DFT results

Formula & Symmetry & Theory & Remark & Energy of mixing ΔE_mix (reference states: Cs₂AgInCl₆ and Cs₂AgInF₆, both in space group Fm3̄m) [meV per atom] \\
\hline
Cs2AgInCl2F4 & I4/mmm & PET-MAD-S 1.6 (machine-learned potential) & doubtful: the cell and its end members may not have kept one structure & 49.39 \\